DFT results

Compound  Space group  Method  Remark  SrYCuSeTe<sub>2</sub>–SrYCuSTe<sub>2</sub> mixing energy (Cmcm endmembers as reference) [meV per atom]
Cu2 S1 Se1 Sr2 Te4 Y2  Amm2  B3LYP  doubtful: it includes the strain energy of another functional's geometry  0.380